Computed values

a neutral Sn atom interacting with a neutral Re atom in vacuum (b = 0 trajectory on the lowest electronic state found, as a function of relative translational energy) was studied in scalar-relativistic Hartree-Fock (remark: not checked against measurements), where its turning-point distance for a collision energy of 300 eV equals 0.995 Å, its turning-point distance for a collision energy of 1000 eV equals 0.746 Å and its turning-point distance for a collision energy of 3000 eV equals 0.549 Å.

Within scalar-relativistic ωB97M-V, a neutral Ti atom interacting with a neutral W atom in vacuum (b = 0 trajectory on the lowest electronic state found, as a function of relative translational energy) (remark: not checked against measurements; lacks spin-orbit coupling, which matters here) is found to have a turning-point distance for a collision energy of 1 eV of 1.658 Å, a turning-point distance for a collision energy of 3 eV of 1.583 Å, a turning-point distance for a collision energy of 10 eV of 1.442 Å, a turning-point distance for a collision energy of 30 eV of 1.267 Å and a turning-point distance for a collision energy of 100 eV of 1.044 Å.

an isolated pair of neutral Br and Xe atoms (lowest electronic state found, head-on collision, by centre-of-mass energy) was studied in scalar-relativistic PBE0 (remark: not checked against measurements), where its turning-point distance for a collision energy of 1000 eV equals 0.689 Å and its turning-point distance for a collision energy of 3000 eV equals 0.4826 Å.

Within scalar-relativistic r²SCAN, a neutral K atom interacting with a neutral Br atom in vacuum (b = 0 trajectory on the lowest electronic state found, as a function of relative translational energy) (remark: not checked against measurements) is found to have a turning-point distance for a collision energy of 1 eV of 1.966 Å, a turning-point distance for a collision energy of 3 eV of 1.876 Å, a turning-point distance for a collision energy of 10 eV of 1.673 Å, a turning-point distance for a collision energy of 30 eV of 1.386 Å, a turning-point distance for a collision energy of 100 eV of 1.061 Å and a turning-point distance for a collision energy of 300 eV of 0.788 Å.

a neutral Be atom interacting with a neutral Zn atom in vacuum (b = 0 trajectory on the lowest electronic state found, as a function of relative translational energy) was studied in scalar-relativistic MP2 (remark: not checked against measurements; less sure, as one determinant describes the pair poorly), where its turning-point distance for a collision energy of 1 eV equals 2.044 Å.

a neutral S atom interacting with a neutral Ar atom in vacuum (b = 0 trajectory on the lowest electronic state found, as a function of relative translational energy) was studied in scalar-relativistic LDA (remark: not checked against measurements), where its turning-point distance for a collision energy of 1000 eV equals 0.4384 Å and its turning-point distance for a collision energy of 3000 eV equals 0.2773 Å.

Within scalar-relativistic CCSD(T), an isolated pair of neutral Ne and S atoms (lowest electronic state found, head-on collision, by centre-of-mass energy) (remark: not checked against measurements) is found to have a turning-point distance for a collision energy of 1000 eV of 0.3581 Å and a turning-point distance for a collision energy of 3000 eV of 0.2201 Å.

Within scalar-relativistic PBE0, a neutral Na atom interacting with a neutral Nb atom in vacuum (b = 0 trajectory on the lowest electronic state found, as a function of relative translational energy) (remark: not checked against measurements) is found to have a turning-point distance for a collision energy of 1000 eV of 0.4864 Å and a turning-point distance for a collision energy of 3000 eV of 0.3176 Å.

Within scalar-relativistic ωB97M-V, a neutral Ir atom interacting with a neutral Au atom in vacuum (b = 0 trajectory on the lowest electronic state found, as a function of relative translational energy) (remark: not checked against measurements; lacks spin-orbit coupling, which matters here) is found to have a turning-point distance for a collision energy of 1 eV of 2.019 Å, a turning-point distance for a collision energy of 3 eV of 1.924 Å, a turning-point distance for a collision energy of 10 eV of 1.743 Å, a turning-point distance for a collision energy of 30 eV of 1.523 Å and a turning-point distance for a collision energy of 100 eV of 1.260 Å.

a neutral O atom interacting with a neutral Pt atom in vacuum (b = 0 trajectory on the lowest electronic state found, as a function of relative translational energy) was studied in scalar-relativistic PBE0 (remark: not checked against measurements), where its turning-point distance for a collision energy of 300 eV equals 0.688 Å, its turning-point distance for a collision energy of 1000 eV equals 0.4896 Å and its turning-point distance for a collision energy of 3000 eV equals 0.3316 Å.

Within scalar-relativistic Hartree-Fock, a neutral Sr atom interacting with a neutral Pb atom in vacuum (b = 0 trajectory on the lowest electronic state found, as a function of relative translational energy) (remark: not checked against measurements) is found to have a turning-point distance for a collision energy of 300 eV of 0.992 Å, a turning-point distance for a collision energy of 1000 eV of 0.735 Å and a turning-point distance for a collision energy of 3000 eV of 0.532 Å.

a neutral Se atom interacting with a neutral Ru atom in vacuum (b = 0 trajectory on the lowest electronic state found, as a function of relative translational energy) was studied in scalar-relativistic LDA (remark: not checked against measurements), where its turning-point distance for a collision energy of 1 eV equals 1.670 Å, its turning-point distance for a collision energy of 3 eV equals 1.619 Å, its turning-point distance for a collision energy of 10 eV equals 1.503 Å, its turning-point distance for a collision energy of 30 eV equals 1.335 Å, its turning-point distance for a collision energy of 100 eV equals 1.105 Å and its turning-point distance for a collision energy of 300 eV equals 0.875 Å.